## Hg3PbTe4 (#215), Sb at the Pb position (SbPb), substitution level 1/4
LDA results
remark: doubtful
substitution energy E_sub: 0.8 eV

## CuAg3 (#129), Cd at the Ag position (CdAg) (site 3 of 3), substitution level 1/24
r²SCAN results
substitution energy E_sub: -0.2 eV

## Ga3PdPt4La2 (#21), Zn at the Ga position (ZnGa) (8-fold site), substitution level 1/9
PET-OMAD-S (machine-learned potential) results
substitution energy E_sub: 0.3 eV

## ordered Hf0.5Zr0.5S1.5Te0.5 (#10), Nb at the Hf position (NbHf) (4-fold site), substitution level 1/4
rVV10 results
substitution energy E_sub: 1.7 eV

## Al5NiHf (#123), Zr at the Hf position (ZrHf), substitution level 1/4
r²SCAN results
substitution energy E_sub: -0.4 eV

## ordered Cd0.25Zn0.75S0.5Te0.5 (#156), Se at the Te position (SeTe) (site 1 of 2), substitution level 1/8
r²SCAN results
substitution energy E_sub: -0.6 eV

## CdZn5SSe5 (P3m1), Ga substituting for Zn (site 1 of 5), 1 in 15
LDA results
remark: doubtful: it includes the strain energy of another functional's geometry
substitution energy E_sub: 1.3 eV

## ordered Sn0.125Si0.375Ge0.5 (#42), Bi at the Sn position (BiSn), substitution level 1/4
GGA-PBEsol results
substitution energy E_sub: 0.9 eV

## Fe2SrP4 (#139), Se at the P position (SeP), substitution level 1/16
SG4 results
remark: doubtful: it includes the strain energy of another functional's geometry
substitution energy E_sub: 0.9 eV

## Ag3PSe4 (#218), Mo at the P position (MoP), substitution level 1/4
mBEEF results
remark: doubtful: it includes the strain energy of another functional's geometry
substitution energy E_sub: 0.3 eV

## SnSi3 (P3m1), As substituting for Sn (site 2 of 2), 1 in 8
TM results
remark: doubtful: it includes the strain energy of another functional's geometry
substitution energy E_sub: 0.1 eV

## GeAsSe, P at the As position (PAs) in a sheet, substitution level 1/12
SevenNet-0 (machine-learned potential) results
substitution energy E_sub: 0.1 eV